First-principles data

crystal & symmetry & method & remark & energy of mixing ΔE$_{mix}$ (reference states: Au$_{2}$P$_{3}$ and Au$_{2}$As$_{3}$, both in space group C2/m) [meV per atom] \\
\hline
Au$_{2}$As$_{2}$P & C2/m & hybrid DFT (HSE06) & doubtful: it includes the strain energy of another functional's geometry & 48.94 \\